First-principles data

1. monoclinic CaScPu2O8 (space group P2): r2SCAN+U magnitude of the Sc quadrupole coupling constant 9.51 MHz, maximum scandium nuclear quadrupole resonance (NQR) frequency 1.99 MHz
2. tetragonal La3As2O7Br (space group P42/mnm): r2SCAN Vzz(As) -28.0 ×10²¹ V/m², electric field gradient asymmetry η at the arsenic nucleus 0.15, magnitude of the As quadrupole coupling constant 211 MHz, maximum arsenic nuclear quadrupole resonance (NQR) frequency 106 MHz, Vzz(Br) 2.99 ×10²¹ V/m², electric field gradient asymmetry η at the bromine nucleus 0.38
3. monoclinic Zr2V4Fe3C3 (space group C2/c): r2SCAN mean atomic volume 12.4 Å³/atom
4. rhombohedral Ag3Ga2Al6 (space group R-3m): r2SCAN Ag-4d N(EF) per eV per Ag atom 0.065, Ga-4s N(EF) per eV per Ga atom 0.12, Ga-4p N(EF) per eV per Ga atom 0.25, Al-3p N(EF) per eV per Al atom 0.27
5. triclinic C20H30Cl2O2P2Pt (space group P-1): r2SCAN+rVV10 Vzz(P) 9.35 ×10²¹ V/m², electric field gradient asymmetry η at the phosphorus nucleus 0.76, Vzz(O) 12.2 ×10²¹ V/m², electric field gradient asymmetry η at the oxygen nucleus 0.94, magnitude of the O quadrupole coupling constant 7.55 MHz, maximum oxygen nuclear quadrupole resonance (NQR) frequency 2.02 MHz
6. orthorhombic Na2AcTcN4 (space group Pmn21): r2SCAN shifted to the HSE06 gap direct absorption onset at α = 1 μm⁻¹ 3.06 eV, calculated E_onset − Eg 0.04 eV, direct absorption onset at α = 10 μm⁻¹ 3.23 eV, coefficient of direct absorption for 589 nm light 0.00 per μm, ideal PCE at 0.5 μm absorber thickness (direct transitions only) 3.8 %
7. BiMnIrO6 (space group P42nm): r2SCAN+U Ir 5d orbital occupancy per atom 6.4, Ir 5d-band center vs. EF (occupied states) -4.14 eV, O 2p orbital occupancy per atom 4.9, O 2p-band center vs. EF (occupied states) -4.13 eV
8. cubic Sr2Mg6RhIr (space group Fm-3m): r2SCAN Bader partial charge averaged over Sr sites 1.29 e, Bader partial charge averaged over Mg sites 1.22 e, Bader partial charge averaged over Rh sites -4.86 e, Bader partial charge averaged over Ir sites -5.01 e